half-Heusler MgNiBi
functional: DFT-r2SCAN
temperature coefficient of resistance (TCR) at 300 K: 0.36 % per K
77 K resistivity: 1.7 μΩ-cm
8 nm wire resistivity at 300 K along the best of three axes: 23 μΩ-cm
300 K current-weighted mean free path of conduction electrons: 12 nm
Drude momentum relaxation time at 300 K: 15 fs
carrier thermal conductivity at 300 K according to the Wiedemann–Franz law: 74 W/m·K

Hf2GaSb3 [No. 115]
functional: DFT-r2SCAN
temperature coefficient of resistance (TCR) at 300 K: 0.35 % per K
77 K resistivity: 5.4 μΩ-cm
8 nm wire resistivity at 300 K along the best of three axes: 43 μΩ-cm
300 K current-weighted mean free path of conduction electrons: 8.2 nm
Drude momentum relaxation time at 300 K: 9.8 fs
carrier thermal conductivity at 300 K according to the Wiedemann–Franz law: 25 W/m·K

HfNi2Si2 [No. 139]
functional: PBEsol + spin-orbit coupling
temperature coefficient of resistance (TCR) at 300 K: 0.38 % per K
77 K resistivity: 1.8 μΩ-cm
8 nm wire resistivity at 300 K along the best of three axes: 17 μΩ-cm
300 K current-weighted mean free path of conduction electrons: 8.7 nm
Drude momentum relaxation time at 300 K: 14 fs
carrier thermal conductivity at 300 K according to the Wiedemann–Franz law: 61 W/m·K

Zr10Ge6C [No. 162]
functional: DFT-r2SCAN
temperature coefficient of resistance (TCR) at 300 K: 0.36 % per K
77 K resistivity: 12 μΩ-cm
8 nm wire resistivity at 300 K along the best of three axes: 49 μΩ-cm
300 K current-weighted mean free path of conduction electrons: 4.3 nm
Drude momentum relaxation time at 300 K: 12 fs
carrier thermal conductivity at 300 K according to the Wiedemann–Franz law: 9.9 W/m·K

SrZr4Se8 [R-3m]
functional: DFT-r2SCAN
temperature coefficient of resistance (TCR) at 300 K: 0.35 % per K
77 K resistivity: 22 μΩ-cm
8 nm wire resistivity at 300 K along the best of three axes: 96 μΩ-cm
300 K current-weighted mean free path of conduction electrons: 3.1 nm
Drude momentum relaxation time at 300 K: 6.0 fs
carrier thermal conductivity at 300 K according to the Wiedemann–Franz law: 6.7 W/m·K

La3Ni4Si4 [No. 71]
functional: DFT-r2SCAN
temperature coefficient of resistance (TCR) at 300 K: 0.36 % per K
77 K resistivity: 12 μΩ-cm
8 nm wire resistivity at 300 K along the best of three axes: 72 μΩ-cm
300 K current-weighted mean free path of conduction electrons: 2.7 nm
Drude momentum relaxation time at 300 K: 6.4 fs
carrier thermal conductivity at 300 K according to the Wiedemann–Franz law: 10 W/m·K

Au3TiTe4 [No. 215]
functional: DFT-r2SCAN
temperature coefficient of resistance (TCR) at 300 K: 0.34 % per K
77 K resistivity: 33 μΩ-cm
8 nm wire resistivity at 300 K along the best of three axes: 180 μΩ-cm
300 K current-weighted mean free path of conduction electrons: 2.1 nm
Drude momentum relaxation time at 300 K: 5.4 fs
carrier thermal conductivity at 300 K according to the Wiedemann–Franz law: 5.0 W/m·K

Ni2HfSb [No. 194]
functional: DFT-r2SCAN
temperature coefficient of resistance (TCR) at 300 K: 0.35 % per K
77 K resistivity: 8.3 μΩ-cm
8 nm wire resistivity at 300 K along the best of three axes: 52 μΩ-cm
300 K current-weighted mean free path of conduction electrons: 4.4 nm
Drude momentum relaxation time at 300 K: 9.0 fs
carrier thermal conductivity at 300 K according to the Wiedemann–Franz law: 15 W/m·K